Computed values

* the Si adatom on Si-terminated CuAl2-type Ta2Si(211), top atoms shifted to the lowest form found in the cut's own cell: PBEsol + transition-state theory with r2SCAN vibrations (remark: the same calculation in r2SCAN missed its lab check on pure metals' adatoms; this form of the face wouldn't be stable in equilibrium) log10 of the defect diffusion coefficient along [-111] in cm²/s at 300 °C -10.7
* the gas-phase dissociative ionization e⁻ + SnF2(OH) → SnF(OH) + F⁺ + 2 e⁻: CCSD(T)//ωB97X-D3(BJ) (remark: not checked against measurements) thermochemical threshold at 0 K 20.00 eV
* amorphous InGaZnO4 (cooled at 270 K/ps), O atom (of a hydroxyl; neighbours Ga at 1.89 Å (which has 4 O), Zn at 2.00 Å (4 O), In at 2.48 Å (6 O); H at 1.017 Å; 1.02 Å from the defect) at interstitial H (charge +1; as a hydroxyl; nearest metals Zn at 2.4 Å, In at 2.6 Å, Ga at 2.6 Å, In at 2.8 Å and In at 2.9 Å): r2SCAN meta-GGA (remark: not checked against measurements; a learned potential made the glass; without the cell's charged background, about 0.2 eV higher per unit of positive charge; with the core hole its sign may differ) O 1s XPS binding energy shift (initial-state approximation) referenced to the mean of all O sites in the defect-free film 0.75 eV, initial-state O 1s core-level binding energy shift relative to the same atom in the defect-free structure 0.86 eV
* R-type 2L-MoS<sub>2</sub> in a sliding-induced stacking transition from AbA BcB to AbA CaC, at -2% biaxial strain, sites lettered from the bottom, anions in capitals: optB86b-vdW (remark: not checked against measurements; sensitive to the choice of valence shells) interlayer cohesive energy 25.30 meV/Å^2, activation energy for interlayer sliding 14.10 meV per unit cell, energy barrier per unit area for interlayer sliding 1.696 meV/Å^2, maximum interlayer shear stress 481 MPa
* a free-standing (001) film of 6 cation layers cut from non-polar orthorhombic (Pbcn) HfO2, indexed on a 4.9 × 5.7 × 5.2 Å cell, bare: HSE06 on r2SCAN+rVV10 geometries (remark: not checked against measurements; the k-mesh can miss a band edge) average ionization potential of the two surfaces 7.57 eV, average electron affinity (EA) of the top and bottom surfaces 2.44 eV, calculated band gap E<sub>g</sub> (counting any surface states) 5.13 eV
* amorphous In-Ga-Zn-O (In:Ga:Zn = 4:2:3), O atom (neighbours Zn at 1.98 Å (which has 4 O), Zn at 2.01 Å (5 O), In at 2.13 Å (5 O), In at 2.24 Å (5 O); 2.95 Å from the defect) at an O vacancy (charge +1; the missing O was bonded to 4 In; nearest metals In at 2.2 Å, In at 2.3 Å, In at 2.4 Å, In at 2.5 Å and In at 3.2 Å): r2SCAN meta-GGA (remark: a learned potential made the glass; it may ionize in a larger cell; this form is never the stable one in HSE06) s-like net spin within the atom's PAW radius 0.005 electrons, l = 1 projected spin population in the atom's PAW augmentation sphere 0.033 electrons
* formation of S⁺ and S<sub>2</sub> by cleavage of the rearranged molecular ion S<sub>3</sub>⁺ in the gas phase, parent molecule: trisulfur: ωB97M-V//ωB97X-D3(BJ) (remark: not checked against measurements) D(0 K) 3.92 eV
* hydrogenated amorphous silicon carbide (SiC:H) with 42% H (modelled as Si40C44H60), one triplet O2 molecule, at one cell's bottleneck, in a ring of 9 Si and 9 C atoms, centred 1.55 Å from the nearest atom of the undisturbed glass, closest contact O to H 1.79 Å, at the transition state: r2SCAN+rVV10 (remark: the glass is a bond-switching model; the search can miss sites where the gas takes an electron or reacts) atoms-in-molecules (AIM) net molecular charge -0.17 e, on-molecule spin as a fraction of the free-molecule spin (S/S<sub>free</sub>) 0.91, molecular bond length d 1.238 Å, largest shift in position of a host atom 1.04 Å, glass strain energy 0.92 eV